Calculated properties

We ran DFT (r2SCAN) on Ga$_2$LaN$_3$ [Cmc2$_1$, #36] and found that its net magnetization is 0.00 μB/atom. When aluminum arsenate [I4$_1$md, #109] (temperature: 300) is calculated with Boltzmann equation in PET-MAD, on a structure that the potential relaxed and DFT didn't, the direction-averaged lattice thermal conductivity at 300 K from the phonon BTE with a machine-learning interatomic potential is 26.62 W/m-K, the κ$_L$ along the highest-κ$_L$ direction (BTE, MLIP, 300 K) is 31.12 W/m-K, the lowest directional lattice thermal conductivity at 300 K from the Boltzmann transport equation with a machine-learning interatomic potential is 24.36 W/m-K, the ratio of κ$_L$ along the most conductive direction to that along the least conductive at 300 K (Boltzmann transport, ML interatomic potential) is 1.28, the isotropic average of κ$_l$ at 300 K in the absence of isotopic disorder (MLFF-based Boltzmann transport calculation) is 26.65 W/m-K and the average fractional linewidth Γ/ω at T = 300 K from the phonon BTE with an ML potential is 0.86 %. We ran DFT (r2SCAN) on AlIr$_4$Ta$_3$ [P4/mmm, #123] and found that its volume is 15.2 Å³ per atom. We ran HSE06, on the structure from r2SCAN+rVV10, of the electrons alone, at long wavelengths on Zr$_3$SeS$_5$ [P31m, #157] and found that its HSE06 refractive index is 2.769 and its birefringence at the HSE06 level is 0.775.